Calculated properties

reduced-density amorphous InGaZnO4 (ρ = 5.53 g cm⁻³), O atom (of a hydroxyl; neighbours Ga at 1.86 Å (which has 4 O), Ga at 1.90 Å (4 O); H at 1.033 Å; 1.03 Å from the defect) at interstitial H (charge +1; as a hydroxyl; nearest metals Ga at 2.3 Å, Ga at 2.3 Å, Zn at 2.5 Å, In at 2.9 Å and In at 3.0 Å) | r2SCAN with a full core hole (remark: such values missed their lab check; a learned potential made the glass; includes a lasting rearrangement of the glass) | shift of the onset of the O K-edge absorption (relative to the same atom without the defect): 1.42 eV | shift of the centroid of the O K-edge absorption (relative to the same atom without the defect): 0.83 eV